[optPBE-vdW] Fe3Ga2SiGe3 [Cmcm]: calculated band gap = 0.00 eV
[HSE06] K3F2Br [Immm], (100)-oriented surface, 8.5 Å film: calculated band gap = 4.80 eV